Calculated properties

TiN(111) capped by 1 ML O in the next-layer N positions, with one in three O bearing H, pyridine adsorbed, 0.93 nm² supercell, gas pressure 10 Pa
functional: transition-state theory on r2SCAN+rVV10
remark: not checked against measurements
log10 of the equilibrium fractional coverage by the intact molecule, ignoring reactions (250 °C): -4.9